Calculated properties

Mn-Fe-Co compound MnFe2Co3 in P4/mmm, +2.4% biaxial strain in the (110) plane by PBEsol+DMFT => largest lasting moment of a d shell in the paramagnet 3.504 μB, largest instantaneous moment of a d shell 3.674 μB
FeIr2Rh in I-4m2, at 4 GPa by PBEsol+DMFT => largest lasting moment of a d shell in the paramagnet 1.804 μB, largest instantaneous moment of a d shell 2.417 μB, mass enhancement of the quasiparticles 2.550
Ta3TiC2 (tantalum titanium carbide) in Pm by PBEsol+DMFT => largest lasting moment of a d shell in the paramagnet 0.081 μB, largest instantaneous moment of a d shell 1.537 μB, mass enhancement of the quasiparticles 1.035
Rh6Cu3Sn2Si (rhodium copper tin silicide) in Immm by PBEsol+DMFT => largest lasting moment of a d shell in the paramagnet 0.064 μB, largest instantaneous moment of a d shell 1.155 μB, mass enhancement of the quasiparticles 1.130
ordered Mo0.5W0.5Si2 in Cmmm by PBEsol+DMFT => largest lasting moment of a d shell in the paramagnet 0.039 μB, largest instantaneous moment of a d shell 1.661 μB, mass enhancement of the quasiparticles 1.029
Ni4MgSb (nickel magnesium antimonide) in C2/m, on the lattice of Ni4ZnSb by PBEsol+DMFT => largest lasting moment of a d shell in the paramagnet 0.103 μB, largest instantaneous moment of a d shell 0.934 μB, mass enhancement of the quasiparticles 1.435
Ru-Al compound RuAl2 in I4/mmm by PBEsol+DMFT => largest lasting moment of a d shell in the paramagnet 0.000 μB, largest instantaneous moment of a d shell 1.383 μB, mass enhancement of the quasiparticles 1.097
HfRu2Si2 in I4/mmm by PBEsol+DMFT => largest lasting moment of a d shell in the paramagnet 0.000 μB, largest instantaneous moment of a d shell 1.411 μB, mass enhancement of the quasiparticles 1.066